Calculated properties

spin-polarised G0W0@r2SCAN gives orthorhombic CuScO3 (#62) (start: r²SCAN) an energy separation from the CBM up to the lowest empty d state in one-shot GW on r2SCAN of 0.00 eV. PBEsol, harmonic predicts that marcasite-type OsSb2 (element: Sb) has a one-dimensional root mean square displacement of antimony atoms at 298 K (PBEsol) of 0.063 Å. HSE06 gives cubic LiVRuGe (#216) (temperature: 300) a κL,c (300 K, BTE, HSE06) of 27.10 W/mK and a κL enhancement of the isotopically pure crystal over natural abundance at 300 K in HSE06 of 12.1 %. r2SCAN predicts that cubic RuRh3Al4 (#229) has a density of 8.16 g/cm^3, a decomposition energy (negative if stable) of -8 meV per atom, a cohesive energy of the solid of 5.73 eV per atom and a N(EF) of 0.19 per eV per atom. r2SCAN gives orthorhombic CrB4 (#71) a total magnetic moment per atom of 0.0 Bohr magnetons per atom. r2SCAN+rVV10 predicts that InAsTe3 (C2/m) has a compression modulus of 28 GPa. r2SCAN predicts that ZrGe2O6 (P-31m) (temperature: 300) has a c-axis phonon thermal conductivity κph at T = 300 K (Boltzmann transport equation, r²SCAN meta-GGA) of 15.94 W/mK and a lattice thermal conductivity enhancement on isotopic purification at 300 K (r2SCAN) of 2.5 %. HSE06+D3 gives rhombohedral MgSi2P2Cl2 (#166) (temperature: 300) a κL,c (300 K, BTE, HSE06) of 1.60 W/mK. r2SCAN+rVV10 predicts that tetragonal LiAgIn2S4 (#82) has a mean atomic volume of 23 Å³/atom. r2SCAN+U predicts that orthorhombic K3Fe2O4 (#43) has a rigidity modulus of 33 GPa and a Young's modulus (Y) of 85 GPa. r2SCAN predicts that cubic Zr7Fe22 (#225) has a density of 7.47 g/cm^3, a decomposition energy (negative if stable) of 38 meV per atom, a cohesive energy of the solid of 5.03 eV per atom and a N(EF) of 0.51 per eV per atom. r2SCAN predicts that orthorhombic Ba7Cd2Zn4Hf4O21 (#65) has a total magnetic moment per atom of 0.0 Bohr magnetons per atom. r2SCAN+rVV10 predicts that triclinic Zn7Al2O14H14Br6F4 (#2) has a density of 3.64 g/cm^3, a decomposition energy (negative if stable) of 22 meV per atom and a cohesive energy of the solid of 3.76 eV per atom. strained cells' stresses (r2SCAN) predicts that monoclinic Cu2HfSe3 (#12) (temperature: 900, bands: hse06, carriers: holes, doping: 19) has an input longitudinal modulus for the AMSET calculation of 89 GPa. PBEsol gives orthorhombic Sc3CoC4 (#71) a compression modulus of 196 GPa. r2SCAN gives rhombohedral KErO2 (#166) a rigidity modulus of 59 GPa and a Young's modulus (Y) of 146 GPa.